[rev-vdW-DF2//r2SCAN+rVV10] clean (100) surface of TiN, reaction [C2H5O]* + Ru(tmm)(CO)3 → [C2H5O]Ru(tmm)(CO)2* + CO (Ru(tmm)(CO)3 = tricarbonyl(trimethylenemethane)ruthenium) at a full inhibitor layer of ethanol (bound by EtOH → C2H5O* + ½ H2; 6.7 per nm²), 1.78 nm² surface unit cell (remark: not checked against measurements; from a constrained structure, not a true saddle): apparent activation energy relative to the separated reactants = 5.28 eV